nitrogen substituting for oxygen near the interface of amorphous SiO2 on amorphous InGaZnO4 (3.0 Å into the a-InGaZnO4 from interface 1) was studied in HISS (remark: one site in one model; a metastable level in HSE06; the glass itself may hold the carrier; includes a wider rearrangement of the stack; its depth differs with its charge; the same calculation in HSE06 missed its lab check), where its ε(+1/0) − E_VBM, a-InGaZnO4 equals 3.03 eV. interstitial O near the interface of amorphous HfO2 on amorphous InGaZnO4 (1.1 Å into the amorphous HfO2 from interface 2, bonded to 1 Hf + 1 O + 1 Zn at charge +2, bonded to 3 Hf at charge -2) was studied in r2SCAN (remark: one site in one model; one charge is only metastable; the glass itself may hold the carrier; its depth differs with its charge; the same calculation in HSE06 missed its lab check), where its ε(+1/0) − E_VBM, a-InGaZnO4 equals 0.03 eV. Within r2SCAN, an O vacancy near the interface of amorphous Al2O3 on amorphous InGaZnO4 (2.5 Å into the amorphous InGaZnO4 from interface 2) (remark: one site in one model; one charge is only metastable; the glass itself may hold the carrier; the defect moves or rebonds away from this site; a lower state of another sort isn't counted; a lower structure may be missing; the same calculation in HSE06 missed its lab check) is found to have an ε(+2/0) − E_VBM, a-InGaZnO4 of 2.04 eV.